Simulation summary

barium tungsten copper phosphide (Ba2WCu2P4) (P42/nnm, No. 134)
functional: HSE
calculated band gap: 0.08 eV